Relaxed structures from a DFT study of these cases:
- the etch step (*C)2(*CF)CF + H(g) → (*C)(*CF)CHF + *C• (H• breaking the C-C back bond) on diamond(100)-(2×1), with one F on each dimer atom
- the etch step H(g) → H (on its neighbour C), with the surface's C-C parted (the first reaction of H• near the C-C back bond of (*C)2(*CF)CF) on diamond(100)-(2×1), with one F on each dimer atom

They can include metastable forms and reference structures, such as a clean host or a free molecule. Learned potentials proposed many of the starting structures, and made any amorphous part.

A slab (C128F16H17, net moment 1 μB), relaxed in r2SCAN+rVV10 with the first 64 atoms held:
161
Lattice="10.0616 0 0 0 10.0616 0 0 0 22.5" pbc="T T F"
H 0 0.053 6
H 2.515 0.054 6
H 5.031 0.055 6
H 7.546 0.054 6
H 0 2.539 6.028
H 2.516 2.54 6.028
H 5.031 2.541 6.029
H 7.546 2.54 6.028
H 0 5.085 6
H 2.516 5.085 6
H 5.031 5.085 6.001
H 7.546 5.085 6
H 0 7.57 6.028
H 2.517 7.57 6.029
H 5.031 7.57 6.028
H 7.544 7.57 6.029
C 0 0.473 7.012
C 2.515 0.473 7.012
C 5.031 0.474 7.012
C 7.546 0.473 7.012
C 0 2.096 7.029
C 2.515 2.097 7.029
C 5.031 2.097 7.03
C 7.546 2.097 7.029
C 0 5.504 7.012
C 2.515 5.504 7.012
C 5.031 5.504 7.012
C 7.546 5.504 7.012
C 0 7.127 7.03
C 2.516 7.127 7.03
C 5.031 7.127 7.029
C 7.546 7.127 7.03
C 1.258 0.11 7.818
C 3.773 0.11 7.818
C 6.288 0.11 7.818
C 8.804 0.11 7.818
C 1.258 2.446 7.843
C 3.773 2.446 7.844
C 6.289 2.446 7.844
C 8.804 2.446 7.843
C 1.258 5.141 7.818
C 3.773 5.141 7.819
C 6.288 5.141 7.819
C 8.804 5.141 7.818
C 1.258 7.477 7.843
C 3.774 7.477 7.843
C 6.288 7.477 7.843
C 8.804 7.477 7.843
C 1.258 3.808 8.638
C 3.773 3.808 8.638
C 6.289 3.808 8.638
C 8.804 3.808 8.638
C 1.258 8.839 8.638
C 3.773 8.839 8.638
C 6.288 8.839 8.638
C 8.804 8.839 8.638
C 1.258 1.258 8.823
C 3.773 1.258 8.823
C 6.288 1.258 8.823
C 8.804 1.258 8.823
C 1.258 6.289 8.823
C 3.773 6.289 8.824
C 6.288 6.289 8.824
C 8.804 6.289 8.823
C 0.001 3.809 9.563
C 2.515 3.808 9.565
C 5.03 3.809 9.563
C 7.546 3.81 9.563
C 0 8.839 9.563
C 2.516 8.839 9.564
C 5.03 8.839 9.563
C 7.546 8.839 9.562
C 0.001 1.261 9.674
C 2.515 1.26 9.676
C 5.03 1.261 9.674
C 7.546 1.262 9.674
C 0 6.292 9.676
C 2.515 6.291 9.676
C 5.031 6.291 9.676
C 7.546 6.291 9.676
C 0.003 2.556 10.457
C 2.515 2.553 10.462
C 5.028 2.556 10.456
C 7.547 2.558 10.456
C 0 7.586 10.459
C 2.515 7.586 10.459
C 5.031 7.586 10.459
C 7.546 7.586 10.458
C 0.001 0.008 10.564
C 2.515 0.008 10.567
C 5.03 0.008 10.564
C 7.546 0.008 10.562
C -0.001 5.039 10.569
C 2.515 5.037 10.567
C 5.032 5.039 10.569
C 7.546 5.039 10.569
C 1.257 2.556 11.317
C 3.774 2.556 11.317
C 6.284 2.563 11.306
C 8.808 2.562 11.306
C 1.258 7.588 11.314
C 3.773 7.588 11.313
C 6.289 7.589 11.313
C 8.803 7.59 11.314
C 1.258 0.007 11.491
C 3.773 0.007 11.491
C 6.287 0.008 11.484
C 8.806 0.009 11.484
C 1.257 5.038 11.492
C 3.774 5.038 11.492
C 6.292 5.039 11.496
C 8.801 5.039 11.497
C 1.255 1.354 12.295
C 3.775 1.354 12.294
C 6.293 1.352 12.283
C 8.8 1.353 12.284
C 1.257 3.716 12.317
C 3.773 3.716 12.317
C 6.289 3.713 12.316
C 8.804 3.713 12.316
C 1.257 6.389 12.288
C 3.773 6.389 12.288
C 6.291 6.393 12.294
C 8.802 6.393 12.294
C 1.258 8.749 12.313
C 3.773 8.749 12.313
C 6.288 8.753 12.306
C 8.805 8.753 12.307
C 7.547 1.736 13.016
C 2.515 1.719 13.101
C 5.04 1.719 13.091
C 10.052 1.717 13.1
C 2.515 3.341 13.118
C 5.033 3.338 13.116
C 7.547 3.31 13.124
C 10.06 3.338 13.119
C 0 6.753 13.097
C 2.515 6.751 13.097
C 5.031 6.753 13.097
C 7.546 6.769 13.11
C -0.001 8.375 13.115
C 2.515 8.373 13.115
C 5.032 8.374 13.113
C 7.546 8.399 13.107
F 5.079 1.246 14.366
F 10.007 1.246 14.36
F 2.517 1.251 14.366
F 0 3.777 14.391
F 2.516 3.778 14.393
F 5.032 3.771 14.394
F 7.545 3.769 14.395
F 0.001 6.282 14.36
F 2.516 6.28 14.36
F 5.03 6.28 14.359
F 7.546 6.308 14.376
F 2.516 8.811 14.39
F 5.032 8.81 14.391
F 10.06 8.809 14.39
F 7.546 8.916 14.356
H 6.581 1.208 15.866
F 7.501 1.279 15.914

A slab (C128F16H17, net moment 1 μB), relaxed in r2SCAN+rVV10 with the first 64 atoms held:
161
Lattice="10.0616 0 0 0 10.0616 0 0 0 22.5" pbc="T T F"
H 0 0.053 6
H 2.515 0.054 6
H 5.031 0.055 6
H 7.546 0.054 6
H 0 2.539 6.028
H 2.516 2.54 6.028
H 5.031 2.541 6.029
H 7.546 2.54 6.028
H 0 5.085 6
H 2.516 5.085 6
H 5.031 5.085 6.001
H 7.546 5.085 6
H 0 7.57 6.028
H 2.517 7.57 6.029
H 5.031 7.57 6.028
H 7.544 7.57 6.029
C 0 0.473 7.012
C 2.515 0.473 7.012
C 5.031 0.474 7.012
C 7.546 0.473 7.012
C 0 2.096 7.029
C 2.515 2.097 7.029
C 5.031 2.097 7.03
C 7.546 2.097 7.029
C 0 5.504 7.012
C 2.515 5.504 7.012
C 5.031 5.504 7.012
C 7.546 5.504 7.012
C 0 7.127 7.03
C 2.516 7.127 7.03
C 5.031 7.127 7.029
C 7.546 7.127 7.03
C 1.258 0.11 7.818
C 3.773 0.11 7.818
C 6.288 0.11 7.818
C 8.804 0.11 7.818
C 1.258 2.446 7.843
C 3.773 2.446 7.844
C 6.289 2.446 7.844
C 8.804 2.446 7.843
C 1.258 5.141 7.818
C 3.773 5.141 7.819
C 6.288 5.141 7.819
C 8.804 5.141 7.818
C 1.258 7.477 7.843
C 3.774 7.477 7.843
C 6.288 7.477 7.843
C 8.804 7.477 7.843
C 1.258 3.808 8.638
C 3.773 3.808 8.638
C 6.289 3.808 8.638
C 8.804 3.808 8.638
C 1.258 8.839 8.638
C 3.773 8.839 8.638
C 6.288 8.839 8.638
C 8.804 8.839 8.638
C 1.258 1.258 8.823
C 3.773 1.258 8.823
C 6.288 1.258 8.823
C 8.804 1.258 8.823
C 1.258 6.289 8.823
C 3.773 6.289 8.824
C 6.288 6.289 8.824
C 8.804 6.289 8.823
C 0 3.809 9.563
C 2.515 3.808 9.563
C 5.031 3.808 9.563
C 7.546 3.809 9.563
C 0 8.839 9.563
C 2.516 8.839 9.563
C 5.031 8.839 9.563
C 7.546 8.839 9.563
C 0 1.261 9.675
C 2.516 1.261 9.675
C 5.031 1.261 9.675
C 7.546 1.261 9.675
C 0 6.292 9.675
C 2.515 6.292 9.675
C 5.031 6.291 9.675
C 7.546 6.292 9.675
C 0 2.556 10.459
C 2.515 2.556 10.459
C 5.031 2.556 10.459
C 7.546 2.556 10.459
C 0 7.587 10.459
C 2.516 7.586 10.459
C 5.031 7.586 10.459
C 7.546 7.586 10.459
C 0 0.008 10.566
C 2.516 0.008 10.566
C 5.031 0.007 10.566
C 7.546 0.007 10.566
C 0 5.038 10.566
C 2.515 5.038 10.566
C 5.031 5.038 10.566
C 7.546 5.038 10.566
C 1.258 2.558 11.313
C 3.773 2.558 11.314
C 6.289 2.558 11.313
C 8.804 2.558 11.313
C 1.258 7.589 11.313
C 3.773 7.589 11.313
C 6.289 7.589 11.313
C 8.804 7.589 11.313
C 1.258 0.008 11.49
C 3.773 0.008 11.49
C 6.289 0.008 11.49
C 8.804 0.008 11.49
C 1.258 5.039 11.49
C 3.773 5.039 11.49
C 6.288 5.039 11.49
C 8.804 5.039 11.49
C 1.258 1.358 12.287
C 3.773 1.358 12.287
C 6.289 1.358 12.287
C 8.804 1.358 12.287
C 1.258 3.718 12.314
C 3.773 3.718 12.314
C 6.289 3.718 12.314
C 8.804 3.719 12.314
C 1.258 6.389 12.287
C 3.773 6.389 12.287
C 6.288 6.389 12.287
C 8.804 6.389 12.287
C 1.258 8.749 12.314
C 3.773 8.749 12.314
C 6.289 8.749 12.314
C 8.804 8.749 12.314
C 0 1.72 13.096
C 2.515 1.72 13.096
C 5.031 1.72 13.096
C 7.546 1.721 13.096
C 0 3.342 13.116
C 2.515 3.342 13.116
C 5.031 3.342 13.116
C 7.546 3.342 13.116
C 0 6.751 13.096
C 2.515 6.751 13.096
C 5.031 6.751 13.096
C 7.546 6.751 13.096
C 0 8.373 13.116
C 2.516 8.373 13.116
C 5.031 8.373 13.116
C 7.546 8.373 13.116
F 0 1.249 14.359
F 2.515 1.248 14.358
F 5.031 1.248 14.358
F 7.547 1.249 14.358
F -0.001 3.778 14.391
F 2.515 3.779 14.39
F 5.031 3.778 14.391
F 7.546 3.778 14.391
F 0.001 6.279 14.358
F 2.516 6.279 14.358
F 5.032 6.279 14.358
F 7.547 6.279 14.358
F -0.001 8.809 14.39
F 2.515 8.809 14.391
F 5.03 8.808 14.391
F 7.546 8.809 14.391
H 6.298 0.056 16.712

A slab (C128F16H17, net moment 1 μB), relaxed in r2SCAN+rVV10 with the first 64 atoms held:
161
Lattice="10.0616 0 0 0 10.0616 0 0 0 22.5" pbc="T T F"
H 0 0.053 6
H 2.515 0.054 6
H 5.031 0.055 6
H 7.546 0.054 6
H 0 2.539 6.028
H 2.516 2.54 6.028
H 5.031 2.541 6.029
H 7.546 2.54 6.028
H 0 5.085 6
H 2.516 5.085 6
H 5.031 5.085 6.001
H 7.546 5.085 6
H 0 7.57 6.028
H 2.517 7.57 6.029
H 5.031 7.57 6.028
H 7.544 7.57 6.029
C 0 0.473 7.012
C 2.515 0.473 7.012
C 5.031 0.474 7.012
C 7.546 0.473 7.012
C 0 2.096 7.029
C 2.515 2.097 7.029
C 5.031 2.097 7.03
C 7.546 2.097 7.029
C 0 5.504 7.012
C 2.515 5.504 7.012
C 5.031 5.504 7.012
C 7.546 5.504 7.012
C 0 7.127 7.03
C 2.516 7.127 7.03
C 5.031 7.127 7.029
C 7.546 7.127 7.03
C 1.258 0.11 7.818
C 3.773 0.11 7.818
C 6.288 0.11 7.818
C 8.804 0.11 7.818
C 1.258 2.446 7.843
C 3.773 2.446 7.844
C 6.289 2.446 7.844
C 8.804 2.446 7.843
C 1.258 5.141 7.818
C 3.773 5.141 7.819
C 6.288 5.141 7.819
C 8.804 5.141 7.818
C 1.258 7.477 7.843
C 3.774 7.477 7.843
C 6.288 7.477 7.843
C 8.804 7.477 7.843
C 1.258 3.808 8.638
C 3.773 3.808 8.638
C 6.289 3.808 8.638
C 8.804 3.808 8.638
C 1.258 8.839 8.638
C 3.773 8.839 8.638
C 6.288 8.839 8.638
C 8.804 8.839 8.638
C 1.258 1.258 8.823
C 3.773 1.258 8.823
C 6.288 1.258 8.823
C 8.804 1.258 8.823
C 1.258 6.289 8.823
C 3.773 6.289 8.824
C 6.288 6.289 8.824
C 8.804 6.289 8.823
C 0 3.809 9.563
C 2.515 3.809 9.563
C 5.031 3.809 9.564
C 7.546 3.809 9.563
C 0 8.839 9.563
C 2.516 8.839 9.563
C 5.031 8.839 9.563
C 7.546 8.839 9.563
C 0 1.261 9.675
C 2.515 1.261 9.675
C 5.031 1.261 9.675
C 7.546 1.261 9.675
C 0 6.292 9.675
C 2.515 6.292 9.675
C 5.031 6.291 9.675
C 7.546 6.292 9.675
C 0 2.556 10.459
C 2.515 2.556 10.459
C 5.031 2.556 10.459
C 7.546 2.556 10.459
C 0 7.587 10.459
C 2.515 7.586 10.459
C 5.031 7.586 10.459
C 7.546 7.586 10.459
C 0 0.008 10.566
C 2.516 0.008 10.566
C 5.031 0.008 10.566
C 7.546 0.008 10.566
C 0 5.038 10.566
C 2.515 5.038 10.566
C 5.031 5.038 10.566
C 7.546 5.038 10.566
C 1.258 2.558 11.313
C 3.773 2.558 11.314
C 6.289 2.558 11.313
C 8.804 2.558 11.313
C 1.258 7.589 11.313
C 3.773 7.589 11.313
C 6.288 7.589 11.313
C 8.804 7.589 11.313
C 1.258 0.008 11.49
C 3.773 0.008 11.49
C 6.289 0.008 11.49
C 8.804 0.008 11.49
C 1.258 5.039 11.49
C 3.773 5.039 11.49
C 6.289 5.039 11.491
C 8.804 5.039 11.49
C 1.258 1.358 12.287
C 3.773 1.358 12.287
C 6.289 1.358 12.287
C 8.804 1.358 12.287
C 1.258 3.718 12.314
C 3.773 3.718 12.314
C 6.289 3.718 12.314
C 8.804 3.718 12.314
C 1.258 6.389 12.287
C 3.773 6.389 12.287
C 6.289 6.389 12.287
C 8.804 6.389 12.287
C 1.258 8.749 12.314
C 3.773 8.749 12.314
C 6.289 8.749 12.314
C 8.804 8.749 12.314
C 0 1.72 13.096
C 2.515 1.72 13.096
C 5.031 1.72 13.096
C 7.546 1.72 13.096
C 0 3.342 13.116
C 2.515 3.342 13.116
C 5.031 3.342 13.116
C 7.546 3.342 13.116
C 0 6.751 13.096
C 2.515 6.751 13.096
C 5.031 6.751 13.096
C 7.546 6.752 13.096
C 0 8.373 13.116
C 2.515 8.373 13.116
C 5.031 8.373 13.115
C 7.546 8.373 13.115
F 0.001 1.248 14.358
F 2.515 1.248 14.358
F 5.031 1.248 14.359
F 7.547 1.248 14.359
F 0 3.778 14.391
F 2.516 3.778 14.391
F 5.031 3.778 14.391
F 7.546 3.779 14.39
F 0 6.279 14.358
F 2.515 6.279 14.358
F 5.031 6.281 14.359
F 7.546 6.281 14.359
F 0 8.809 14.391
F 2.515 8.809 14.391
F 5.03 8.81 14.39
F 7.548 8.809 14.39
H 6.295 9.413 16.859

A slab (C128F16H17, net moment 1 μB), relaxed in r2SCAN+rVV10 with the first 64 atoms held:
161
Lattice="10.0616 0 0 0 10.0616 0 0 0 22.5" pbc="T T F"
H 0 0.053 6
H 2.515 0.054 6
H 5.031 0.055 6
H 7.546 0.054 6
H 0 2.539 6.028
H 2.516 2.54 6.028
H 5.031 2.541 6.029
H 7.546 2.54 6.028
H 0 5.085 6
H 2.516 5.085 6
H 5.031 5.085 6.001
H 7.546 5.085 6
H 0 7.57 6.028
H 2.517 7.57 6.029
H 5.031 7.57 6.028
H 7.544 7.57 6.029
C 0 0.473 7.012
C 2.515 0.473 7.012
C 5.031 0.474 7.012
C 7.546 0.473 7.012
C 0 2.096 7.029
C 2.515 2.097 7.029
C 5.031 2.097 7.03
C 7.546 2.097 7.029
C 0 5.504 7.012
C 2.515 5.504 7.012
C 5.031 5.504 7.012
C 7.546 5.504 7.012
C 0 7.127 7.03
C 2.516 7.127 7.03
C 5.031 7.127 7.029
C 7.546 7.127 7.03
C 1.258 0.11 7.818
C 3.773 0.11 7.818
C 6.288 0.11 7.818
C 8.804 0.11 7.818
C 1.258 2.446 7.843
C 3.773 2.446 7.844
C 6.289 2.446 7.844
C 8.804 2.446 7.843
C 1.258 5.141 7.818
C 3.773 5.141 7.819
C 6.288 5.141 7.819
C 8.804 5.141 7.818
C 1.258 7.477 7.843
C 3.774 7.477 7.843
C 6.288 7.477 7.843
C 8.804 7.477 7.843
C 1.258 3.808 8.638
C 3.773 3.808 8.638
C 6.289 3.808 8.638
C 8.804 3.808 8.638
C 1.258 8.839 8.638
C 3.773 8.839 8.638
C 6.288 8.839 8.638
C 8.804 8.839 8.638
C 1.258 1.258 8.823
C 3.773 1.258 8.823
C 6.288 1.258 8.823
C 8.804 1.258 8.823
C 1.258 6.289 8.823
C 3.773 6.289 8.824
C 6.288 6.289 8.824
C 8.804 6.289 8.823
C 2.513 3.807 9.562
C 5.03 3.805 9.563
C 7.546 3.81 9.566
C 10.059 3.812 9.565
C 0 8.841 9.557
C 2.515 8.839 9.557
C 5.034 8.835 9.569
C 7.543 8.84 9.571
C 0.005 1.27 9.665
C 2.516 1.263 9.671
C 5.035 1.255 9.681
C 7.544 1.26 9.679
C 2.513 6.287 9.668
C 5.033 6.289 9.678
C 7.544 6.297 9.684
C 10.059 6.291 9.673
C 2.51 7.579 10.443
C 10.06 7.582 10.448
C 0.018 0.025 10.539
C 0 2.561 10.458
C 2.515 2.555 10.458
C 5.032 2.551 10.461
C 7.546 2.556 10.462
C 5.032 7.582 10.468
C 7.539 7.596 10.478
C 2.519 0.013 10.555
C 7.551 0.003 10.576
C 2.509 5.035 10.561
C 5.026 5.031 10.565
C 7.542 5.042 10.573
C 10.055 5.043 10.57
C 5.038 10.056 10.579
C 1.258 2.56 11.313
C 3.773 2.554 11.314
C 6.289 2.551 11.317
C 8.805 2.565 11.316
C 1.255 7.585 11.295
C 3.757 7.58 11.296
C 8.791 7.613 11.329
C 6.289 7.583 11.353
C 1.267 0.014 11.474
C 3.768 0.006 11.482
C 8.831 0.028 11.467
C 1.25 5.041 11.489
C 3.763 5.032 11.484
C 6.279 5.028 11.494
C 8.796 5.053 11.503
C 6.304 10.051 11.532
C 8.966 8.805 12.198
C 6.291 1.348 12.291
C 1.259 1.36 12.287
C 3.773 1.353 12.29
C 8.813 1.361 12.281
C 1.257 3.721 12.312
C 3.77 3.715 12.312
C 6.288 3.708 12.324
C 8.801 3.724 12.327
C 1.242 6.393 12.281
C 3.746 6.378 12.274
C 6.265 6.364 12.295
C 8.787 6.426 12.307
C 1.275 8.749 12.28
C 3.734 8.742 12.282
C 6.247 8.707 12.399
C 0.001 1.729 13.1
C 2.515 1.72 13.097
C 5.031 1.72 13.102
C 7.55 1.699 13.084
C 2.514 3.342 13.115
C 5.028 3.34 13.115
C 7.546 3.31 13.133
C 0.001 3.352 13.115
C 4.979 6.738 13.087
C 2.494 6.751 13.082
C 10.054 6.787 13.098
C 0.035 8.405 13.088
C 2.5 8.37 13.09
C 4.933 8.379 13.083
C 7.52 6.664 13.153
C 7.114 8.094 13.613
F 7.541 1.217 14.342
F 7.576 5.914 14.288
F 2.492 6.284 14.347
F 0.122 8.875 14.346
F 4.866 8.877 14.348
F 7.946 8.904 14.304
F 2.512 1.251 14.36
F 5.032 1.268 14.371
F 10.055 1.276 14.368
F 7.542 3.631 14.439
F 0.006 3.807 14.384
F 2.518 3.78 14.389
F 5.028 3.786 14.388
F 4.973 6.278 14.36
F 10.056 6.347 14.373
H 6.427 7.815 14.4
F 2.5 8.815 14.359
